DFT results

## AgGaS₅Zn₃ (No. 20)
r²SCAN+rVV10 results
formation energy: -0.82 eV/atom

## Y4ZnSe3 (I4/mmm)
r2SCAN results
bulk modulus: 74 GPa

## Nb₃Tc₂ (No. 139)
r²SCAN+rVV10 results
magnetic moment: 0.00 μB/atom

## MnO₃Ti-II(101̄4)
r²SCAN+U results
remark: may be polar
surface energy: 1.73 J/m2

## Hf₃N₄Ti(011̄5) (No. 166)
r2SCAN results
surface energy: 1.89 J/m2

## Cs₂HgSe₂ (No. 55)
r²SCAN+rVV10 results
bulk modulus: 16 GPa

## Bi₄Fe₃MnO₁₂ (No. 1)
HSE06 results
formation energy: -1.43 eV/atom

## Cd₃Cu₂P₁₀ (No. 160)
HSE06 results
computed band gap: 1.49 eV